formula; symmetry; method; result; measured
AgPdF3; P2_1/m; DFT-HSE06; "computed least direct gap 2.38 eV; computed band gap with spin-orbit coupling 2.21 eV"; -
LiCuCrF6; C2/c; DFT-HSE06; computed least direct gap 3.87 eV; -
CaAsS3; P2_1/c; DFT-HSE06; "computed least direct gap 3.32 eV; computed band gap with spin-orbit coupling 3.18 eV"; -
Ca2CrRhO6; P2_1/c; DFT-HSE06; computed least direct gap 0.85 eV; -
KLiInAs2; C2/m; r2SCAN+rVV10; computed least direct gap 0.36 eV; -
CeScI6; P-31m; r2SCAN+rVV10; "computed least direct gap 0.88 eV; computed band gap with spin-orbit coupling 0.81 eV"; -
NiP3O9; Pccn; DFT-HSE06; computed least direct gap 1.96 eV; -
C10H11CdNO8; P-1; DFT-HSE06; "computed least direct gap 3.78 eV; computed band gap with spin-orbit coupling 3.77 eV"; -
RbLiTiCl6; P312; DFT-HSE06; "computed least direct gap 3.70 eV; computed band gap with spin-orbit coupling 3.67 eV"; -
Cs2NaGaCl6; P-3m1; DFT-HSE06; "computed least direct gap 4.81 eV; computed band gap with spin-orbit coupling 4.81 eV"; -
K4CdP2; R-3m; GW (G0W0@r2SCAN); "computed least direct gap 2.06 eV; quasiparticle weight at valence top 0.72; quasiparticle weight at conduction bottom 0.79; computed band gap with spin-orbit coupling 1.97 eV; computed least direct gap with spin-orbit coupling 2.04 eV"; -
CoIrF6; R-3; GW (G0W0@HSE06); "computed least direct gap 3.38 eV; quasiparticle weight at valence top 0.76; quasiparticle weight at conduction bottom 0.78"; -
AgCu2TaSe4; P-42m; DFT-HSE06; "computed least direct gap 2.98 eV; computed band gap with spin-orbit coupling 2.28 eV; computed least direct gap with spin-orbit coupling 2.95 eV"; -
CsUTaO6; Imma; DFT-HSE06; "computed least direct gap 3.60 eV; computed band gap with spin-orbit coupling 3.17 eV; computed least direct gap with spin-orbit coupling 3.21 eV"; -
Zn2TeSe; I-42d; GW (G0W0@r2SCAN); "computed least direct gap 2.57 eV; quasiparticle weight at valence top 0.78; quasiparticle weight at conduction bottom 0.80; computed band gap with spin-orbit coupling 2.39 eV; computed least direct gap with spin-orbit coupling 2.39 eV"; ZnSe0.5Te0.5 (alloy, F-43m): band gap 2.3 eV, band gap 2.12 eV
OsF7; P-1; DFT-HSE06; computed least direct gap 1.58 eV; -
Rb2ZrBr4F2; C2/m; DFT-HSE06; "computed least direct gap 3.94 eV; computed band gap with spin-orbit coupling 3.90 eV"; -
SrCu2(TeO3)2Cl2; P2_1; DFT-HSE06; "computed least direct gap 3.39 eV; computed band gap with spin-orbit coupling 3.38 eV"; -
Ni2NbBO6; Pnma; DFT-HSE06; computed least direct gap 4.41 eV; -
K3LiPb2Sn2; Cmcm; DFT-r2SCAN; "computed least direct gap 0.90 eV; computed band gap with spin-orbit coupling 0.71 eV"; -
Ba2SiSe4; Ama2; DFT-HSE06; "computed least direct gap 3.54 eV; computed band gap with spin-orbit coupling 3.40 eV"; -
Y4Ti3SnO14; R-3m; DFT-HSE06; "computed least direct gap 4.79 eV; computed band gap with spin-orbit coupling 4.76 eV; computed least direct gap with spin-orbit coupling 4.76 eV"; -
Cs2KAlP2; Ibam; DFT-HSE06; "computed least direct gap 1.89 eV; computed band gap with spin-orbit coupling 1.89 eV"; -
C6H10Cl4N2Pt; P2_1/c; DFT-HSE06; "computed least direct gap 3.52 eV; computed band gap with spin-orbit coupling 3.51 eV; computed least direct gap with spin-orbit coupling 3.53 eV"; -